DFT results

We ran r2SCAN+rVV10 on a C atom (in C6H18HfN3; bonded to 3 H and N; C-N 1.45 Å) of the adsorbed product of the step Hf(NMe2)4 → Hf(NMe2)3* + NMe2* on bare (110)-oriented molybdenum surface (coverage 0.89 per nm²) (remark: the product may have lower forms) and found that its shortest bond length C-H is 1.09 Å, its longest bond length C-H is 1.10 Å and its height above the adsorbate-free surface's top heavy atom is 4.2 Å.
We ran r2SCAN+rVV10 on a C atom (bonded to 3 H and B; one of 3 alike) of intact adsorbed BMe3 on bare Si(100) in the p(2×2) buckled-dimer reconstruction (coverage 0.85 per nm²) (remark: at best metastable, as a reacted form is lower) and found that its shortest bond length C-H is 1.09 Å, its longest bond length C-H is 1.10 Å, its bond length C-B is 1.61 Å and its height above the adsorbate-free surface's top heavy atom is 2.5 Å.
We ran r2SCAN+rVV10 on a C atom (bonded to 2 H, N and C; C-N 1.41 Å, C-C 1.51 Å) of intact adsorbed NEt3 on Ru(0001) surface with a 1/4 ML p(2×2) oxygen adlayer in hcp hollow sites (coverage 0.99 per nm²) and found that its shortest bond length C-H is 1.09 Å, its longest bond length C-H is 1.19 Å and its height above the adsorbate-free surface's top heavy atom is 1.9 Å.
We ran r2SCAN+rVV10 on a C atom (bonded to 3 H and C; one of 3 alike) of intact adsorbed AlEt3 on α-quartz SiO2(0001) with 9.7 geminal silanols per nm² (coverage 0.70 per nm²) and found that its shortest bond length C-H is 1.09 Å, its longest bond length C-H is 1.10 Å, its bond length C-C is 1.53 Å and its height above the adsorbate-free surface's top heavy atom is 2.2 Å.
When a C atom (bonded to 3 H and O; one of 4 alike) of intact adsorbed Hf(OMe)4 on hydroxylated (-111) surface of monoclinic HfO<sub>2</sub> with 2.3 terminal and 2.3 bridging OH groups per nm² (coverage 0.76 per nm²) is calculated with r2SCAN+rVV10 (remark: a bond of the surface opens), the shortest bond length C-H is 1.09 Å, the longest bond length C-H is 1.10 Å, the bond length C-O is 1.42 Å and the height above the adsorbate-free surface's top heavy atom is 1.5 Å.